Compound	Symmetry	Case	Theory	Theoretical energy gap [eV]
PtLi$_2$S$_2$	No. 36	-	evGW0@PBEsol	2.05
La3CuSnSe7	P63	-	HSE06	2.26
Al$_7$Cu	No. 123	constrained to the AgAl$_7$ lattice	LDA	0.00
ordered Ba$_{0.75}$Ca$_{0.25}$PAs	No. 8	-	HSE06	0.00
ZrTlCsF$_6$	No. 149	-	PBEsol	5.18
LaPd2Al	R-3m	-	mBEEF	0.00
ordered Zn$_{0.2}$Cd$_{0.8}$S$_{0.2}$Se$_{0.8}$	No. 44	-	HSE06	1.67
MgGeZn2SO3	Pmm2	-	r2SCAN+rVV10	2.76
W$_2$ZrTa$_3$	No. 123	constrained to the Ta$_3$NbW$_2$ lattice	HSE12	0.00
NbInO$_4$	No. 13	-	r2SCAN0	5.92
KHSe	No. 107	-	HSE06	3.42
Ni$_2$YMgSi$_2$	No. 164	-	r2SCAN	0.00
RuIr$_2$Ba	No. 160	-	r2SCAN	0.00
Sc2InN3	P-3m1	at 4 GPa	GW (G0W0@PBE)	2.05
Heusler Co$_2$FeGe	-	-1.2% [110] uniaxial strain	LDA	0.00
Al$_3$GaN$_3$As	No. 6	uniaxial strain ∥ [100]: +1.6%, transverse dimensions constant	r2SCAN+D4	0.00